crystal, symmetry, case, method, DOS within ~0.4 eV of E_F [states/eV per atom]
InSnBi, F-43m, "Mg substituting for In, 1 in 8", r²SCAN, 0.441